Formula  Case  Functional  Remark  Bader charge of the reacting W atom at the transition state [e]  Bader charge of the reacting C atom at the transition state [e]  Bader charge of the reacting H atom at the transition state [e]
bare W(110)  reaction SiPh(OMe)3 → C9H13O3Si* + H* (by C-H scission; SiPh(OMe)3 = trimethoxy(phenyl)silane), 1.13 nm² cell  r2SCAN+rVV10  crowded by its periodic images  0.35  -0.47  -0.17